DFT results

cubic AlP, Sn atom occupying an Al lattice site ($\mathrm{Sn_{Al}}$), [defect] = 1×10²⁰ cm⁻³, q = +1, ignoring scattering from mobile carriers
functional: HSE06 (partly with r²SCAN force constants) + T-matrix and Boltzmann transport
remark: the same calculation in r2SCAN missed its lab check on dopants that give free carriers
lattice thermal conductivity κ$_L$ at 300 K in the mass-only approximation for defect scattering: 46.7 W m-1 K-1

Si, substitutional Tl ($\mathrm{Tl_{Si}}$), -1 charge state, excluding phonon scattering by free carriers
functional: PBEsol (partly with r²SCAN force constants) + T-matrix and Boltzmann transport
remark: the same calculation in r2SCAN missed its lab check on dopants that give free carriers; rough, as it's largely extrapolated to long waves
κ$_{ph}$ (T = 300 K, n$_{def}$ = 1 × 10²¹ cm⁻³): 14.4 W m-1 K-1

GaInO$_4$Zn [R3m], Sb atom occupying a Zn lattice site ($\mathrm{Sb_{Zn}}$), ordered host, defect charge +1, defect density 1E20/cm³, carrier scattering of phonons omitted, direction-averaged
functional: HSE06 (partly with r²SCAN force constants) + T-matrix and Boltzmann transport
remark: the same calculation in r2SCAN missed its lab check on dopants that give free carriers; the defect's scattering is probably a little low; the real, disordered material conducts heat much less well
κ$_{ph}$ at 300 K for a 20 nm phonon-boundary scattering length: 4.68 W m-1 K-1
κ$_{ph}$ at 300 K for a 100 nm phonon-boundary scattering length: 6.78 W m-1 K-1
κ$_{ph}$ at 300 K for a 1000 nm phonon-boundary scattering length: 9.05 W m-1 K-1

α-Al$_2$O$_3$ [R$\bar{3}$c], As atom occupying an O lattice site ($\mathrm{As_{O}}$), direction-averaged, defect charge -1, carrier-phonon scattering not included
functional: PBEsol (partly with r²SCAN force constants) + T-matrix and Boltzmann transport
remark: the same calculation in r2SCAN missed its lab check on dopants that give free carriers; the defect's scattering is probably a little low
lattice thermal conductivity (LTC) with 1 × 10^17 defects/cm^3 at T = 300 K: 36.4 W m-1 K-1
phononic thermal conductivity at 300 K with 1 × 10¹⁸ defects per cubic centimeter: 36.2 W m-1 K-1
lattice thermal conductivity at 300 K for a defect concentration of 1 × 10¹⁹ cm⁻³: 33.9 W m-1 K-1
k$_{ph}$ (300 K, defect conc. 1e20 cm⁻³): 23.7 W m-1 K-1
κ$_{ph}$ (T = 300 K, n$_{def}$ = 1 × 10²¹ cm⁻³): 10.7 W m-1 K-1

MgO, Mn atom occupying a Mg lattice site ($\mathrm{Mn_{Mg}}$), charge state +2, 3 unpaired electrons, free-carrier scattering neglected, defect concentration 1 × 10²⁰ cm⁻³
functional: HSE06 (partly with r²SCAN force constants) + T-matrix and Boltzmann transport
remark: the same calculation in r2SCAN missed its lab check on dopants that give free carriers; leaves out scattering by the defect's spin or reorientation
lattice thermal conductivity κ$_L$ at 300 K in the mass-only approximation for defect scattering: 48.0 W m-1 K-1

3C-SiC [F-43m], Ge on C's site, charge +2, 2 unpaired electrons, no free-carrier scattering
functional: PBEsol (partly with r²SCAN force constants) + T-matrix and Boltzmann transport
remark: the same calculation in r2SCAN missed its lab check on dopants that give free carriers; the defect's scattering is probably a little low; leaves out scattering by the defect's spin or reorientation; may not be converged in the phonon mesh; rough, as it's largely extrapolated to long waves; rough, as its electronic state depends on the k-points
κ$_{ph}$ (T = 300 K, n$_{def}$ = 1 × 10²¹ cm⁻³): 63.7 W m-1 K-1

alpha-Ga2O3 [R-3c], Ti on Ga's site, charge +1, no free-carrier scattering, 1e20 defects/cm³, averaged over directions
functional: PBEsol (partly with r²SCAN force constants) + T-matrix and Boltzmann transport
remark: the same calculation in r2SCAN missed its lab check on dopants that give free carriers; the defect's scattering is probably a little low
κ$_{ph}$ at 300 K for a 20 nm phonon-boundary scattering length: 5.54 W m-1 K-1
κ$_{ph}$ at 300 K for a 100 nm phonon-boundary scattering length: 8.51 W m-1 K-1
κ$_{ph}$ at 300 K for a 1000 nm phonon-boundary scattering length: 12.5 W m-1 K-1

Ge, substitutional N ($\mathrm{N_{Ge}}$), [defect] = 1×10²⁰ cm⁻³, q = -1, ignoring scattering from mobile carriers
functional: PBEsol (partly with r²SCAN force constants) + T-matrix and Boltzmann transport
remark: the same calculation in r2SCAN missed its lab check on dopants that give free carriers; from a small supercell, whose images affect the defect strongly; the host's gap nearly or wholly closes in this functional; the force constants are rough
κ$_{ph}$ at 300 K for a 20 nm phonon-boundary scattering length: 6.20 W m-1 K-1
κ$_{ph}$ at 300 K for a 100 nm phonon-boundary scattering length: 12.2 W m-1 K-1
κ$_{ph}$ at 300 K for a 1000 nm phonon-boundary scattering length: 21.5 W m-1 K-1

GaP, Ti atom occupying a Ga lattice site ($\mathrm{Ti_{Ga}}$), [defect] = 1×10²⁰ cm⁻³, q = +1, ignoring scattering from mobile carriers
functional: PBEsol (partly with r²SCAN force constants) + T-matrix and Boltzmann transport
remark: the same calculation in r2SCAN missed its lab check on dopants that give free carriers; from a small supercell, whose images affect the defect strongly
lattice thermal conductivity κ$_L$ at 300 K in the mass-only approximation for defect scattering: 85.0 W m-1 K-1

cubic diamond (C), substitutional F ($\mathrm{F_{C}}$), charge state q = 0, spin S = 1/2, defect density 1×10²⁰ cm⁻³
functional: PBEsol (partly with r²SCAN force constants) + T-matrix and Boltzmann transport
remark: the same calculation in r2SCAN missed its lab check; leaves out scattering by the defect's spin or reorientation; from a small supercell, whose images affect the defect strongly
lattice thermal conductivity κ$_L$ at 300 K in the mass-only approximation for defect scattering: 1630 W m-1 K-1
phonon thermal conductivity at 300 K with defect-induced force-constant changes but no mass difference: 660 W m-1 K-1

zinc-blende InP [F-43m], Se on P's site, charge +1, no free-carrier scattering, 1e20 defects/cm³
functional: r²SCAN + T-matrix and Boltzmann transport
remark: this method missed its lab check on dopants that give free carriers
lattice thermal conductivity κ$_L$ at 300 K in the mass-only approximation for defect scattering: 46.5 W m-1 K-1

zinc-blende GaAs [F-43m], interstitial Na, charge +1, no free-carrier scattering, 1e20 defects/cm³
functional: r²SCAN + T-matrix and Boltzmann transport
remark: this method missed its lab check on dopants that give free carriers; the defect's scattering is probably a little low
κ$_{ph}$ at 300 K for a 20 nm phonon-boundary scattering length: 5.67 W m-1 K-1
κ$_{ph}$ at 300 K for a 100 nm phonon-boundary scattering length: 11.9 W m-1 K-1
κ$_{ph}$ at 300 K for a 1000 nm phonon-boundary scattering length: 22.4 W m-1 K-1

cubic In$_2$O$_3$, interstitial F ($\mathrm{F_{i}}$), [defect] = 1×10²⁰ cm⁻³, q = -1, ignoring scattering from mobile carriers
functional: PBEsol (partly with r²SCAN force constants) + T-matrix and Boltzmann transport
remark: the same calculation in r2SCAN missed its lab check on dopants that give free carriers; the defect's scattering is probably a little low
κ$_{ph}$ at 300 K for a 20 nm phonon-boundary scattering length: 3.46 W m-1 K-1
κ$_{ph}$ at 300 K for a 100 nm phonon-boundary scattering length: 5.76 W m-1 K-1
κ$_{ph}$ at 300 K for a 1000 nm phonon-boundary scattering length: 9.62 W m-1 K-1

zinc-blende GeSi, Zn atom occupying a Si lattice site ($\mathrm{Zn_{Si}}$), ordered host, defect in charge state -2, excluding free-carrier scattering
functional: PBEsol (partly with r²SCAN force constants) + T-matrix and Boltzmann transport
remark: the same calculation in r2SCAN missed its lab check on dopants that give free carriers; the real, disordered material conducts heat much less well
lattice thermal conductivity (LTC) with 1 × 10^17 defects/cm^3 at T = 300 K: 108 W m-1 K-1
phononic thermal conductivity at 300 K with 1 × 10¹⁸ defects per cubic centimeter: 106 W m-1 K-1
lattice thermal conductivity at 300 K for a defect concentration of 1 × 10¹⁹ cm⁻³: 88.7 W m-1 K-1
k$_{ph}$ (300 K, defect conc. 1e20 cm⁻³): 52.3 W m-1 K-1
κ$_{ph}$ (T = 300 K, n$_{def}$ = 1 × 10²¹ cm⁻³): 22.7 W m-1 K-1

wurtzite GaN [P63mc], F on N's site, neutral, F relaxed off the site, like an interstitial beside a vacancy, averaged over directions
functional: HSE06 (partly with r²SCAN force constants) + T-matrix and Boltzmann transport
remark: the same calculation in r2SCAN missed its lab check; rough, as it's largely extrapolated to long waves; rough, as an atom is too loosely held to be harmonic
κ$_{ph}$ (T = 300 K, n$_{def}$ = 1 × 10²¹ cm⁻³): 23.0 W m-1 K-1

monoclinic HfO$_2$ [P2$_1$/c], Mo atom occupying a Hf lattice site ($\mathrm{Mo_{Hf}}$), q = +2, defect density 1×10²⁰ cm⁻³, without phonon-carrier scattering, orientational average
functional: PBEsol (partly with r²SCAN force constants) + T-matrix and Boltzmann transport
remark: the same calculation in r2SCAN missed its lab check on dopants that give free carriers; the host's anharmonic force constants fit less well than usual
lattice thermal conductivity κ$_L$ at 300 K in the mass-only approximation for defect scattering: 12.7 W m-1 K-1

cubic AsB, Ge atom occupying an As lattice site ($\mathrm{Ge_{As}}$), [defect] = 1×10²⁰ cm⁻³, q = -1, ignoring scattering from mobile carriers
functional: PBEsol (partly with r²SCAN force constants) + T-matrix and Boltzmann transport
remark: the same calculation in r2SCAN missed its lab check on dopants that give free carriers; the change in the bonds probably reaches beyond the atoms calculated
κ$_{ph}$ at 300 K for a 20 nm phonon-boundary scattering length: 23.8 W m-1 K-1
κ$_{ph}$ at 300 K for a 100 nm phonon-boundary scattering length: 99.5 W m-1 K-1
κ$_{ph}$ at 300 K for a 1000 nm phonon-boundary scattering length: 419 W m-1 K-1

wurtzite AlN [P63mc], Pd on Al's site, neutral, 3 unpaired electrons, 1e20 defects/cm³
functional: HSE06 (partly with r²SCAN force constants) + T-matrix and Boltzmann transport
remark: the same calculation in r2SCAN missed its lab check; leaves out scattering by the defect's spin or reorientation
lattice thermal conductivity perpendicular to the c axis at 300 K: 133 W m-1 K-1
lattice thermal conductivity along the c axis at 300 K: 136 W m-1 K-1

BN [F-43m], Si on B's site, charge +1, no free-carrier scattering, 1e20 defects/cm³
functional: PBEsol (partly with r²SCAN force constants) + T-matrix and Boltzmann transport
remark: the same calculation in r2SCAN missed its lab check on dopants that give free carriers; the defect's scattering is probably a little low
κ$_{ph}$ at 300 K for a 20 nm phonon-boundary scattering length: 60.2 W m-1 K-1
κ$_{ph}$ at 300 K for a 100 nm phonon-boundary scattering length: 157 W m-1 K-1
κ$_{ph}$ at 300 K for a 1000 nm phonon-boundary scattering length: 322 W m-1 K-1

wurtzite BeO [P63mc], P on O's site, charge -1, no free-carrier scattering, 1e20 defects/cm³, averaged over directions
functional: HSE06 (partly with r²SCAN force constants) + T-matrix and Boltzmann transport
remark: the same calculation in r2SCAN missed its lab check on dopants that give free carriers; the change in the bonds probably reaches beyond the atoms calculated
lattice thermal conductivity κ$_L$ at 300 K in the mass-only approximation for defect scattering: 276 W m-1 K-1

AlAs, Be atom occupying an Al lattice site ($\mathrm{Be_{Al}}$), [defect] = 1×10²⁰ cm⁻³, q = -1, ignoring scattering from mobile carriers
functional: HSE06 (partly with r²SCAN force constants) + T-matrix and Boltzmann transport
remark: the same calculation in r2SCAN missed its lab check on dopants that give free carriers; the defect's scattering is probably a little low
κ$_{ph}$ at 300 K for a 20 nm phonon-boundary scattering length: 8.58 W m-1 K-1
κ$_{ph}$ at 300 K for a 100 nm phonon-boundary scattering length: 22.5 W m-1 K-1
κ$_{ph}$ at 300 K for a 1000 nm phonon-boundary scattering length: 51.0 W m-1 K-1

OZn, Sb atom occupying a Zn lattice site ($\mathrm{Sb_{Zn}}$), q = +3, defect density 1×10²⁰ cm⁻³, without phonon-carrier scattering, orientational average
functional: r²SCAN + T-matrix and Boltzmann transport
remark: this method missed its lab check on dopants that give free carriers; the defect's scattering is probably a little low; the change in the bonds probably reaches beyond the atoms calculated
κ$_{ph}$ at 300 K for a 20 nm phonon-boundary scattering length: 7.74 W m-1 K-1
κ$_{ph}$ at 300 K for a 100 nm phonon-boundary scattering length: 12.4 W m-1 K-1
κ$_{ph}$ at 300 K for a 1000 nm phonon-boundary scattering length: 17.6 W m-1 K-1

rutile O$_2$Sn [P4$_2$/mnm], P atom occupying a Sn lattice site ($\mathrm{P_{Sn}}$), q = +1, defect density 1×10²⁰ cm⁻³, without phonon-carrier scattering, orientational average
functional: PBEsol (partly with r²SCAN force constants) + T-matrix and Boltzmann transport
remark: the same calculation in r2SCAN missed its lab check on dopants that give free carriers; the defect's scattering is probably a little low
κ$_{ph}$ at 300 K for a 20 nm phonon-boundary scattering length: 9.00 W m-1 K-1
κ$_{ph}$ at 300 K for a 100 nm phonon-boundary scattering length: 15.7 W m-1 K-1
κ$_{ph}$ at 300 K for a 1000 nm phonon-boundary scattering length: 23.7 W m-1 K-1